DFT results

Formula  Symmetry  Theory  Result  observed
PbCuO2Br  #63  r2SCANh  formation enthalpy -0.91 eV atom⁻¹  -
Rb5OI2Br  P4/mmm  r2SCAN+rVV10  calculated smallest valence-to-conduction band separation at the same k-point 0.94 eV  -
Cu2FeSnS4 (CFTS)  #121  r2SCAN meta-GGA  D_calc 4.53 g/cm³; energy relative to the most stable decomposition products 20 meV/atom; cohesive energy per atom 3.92 eV atom⁻¹  density 4.4 g/cm³ (stannite, average for mineral)
CoNi2Cu  #123  r2SCAN meta-GGA  cell volume per atom 10.8 Å³ per atom  -